r2SCAN+rVV10 run on HfSe₃ [P2₁/m, #11], Cr at the Hf position, 1-in-8 replacement finished: total magnetic moment per cell = 2 μB, largest local spin magnetic moment μ_spin = 2.759 μB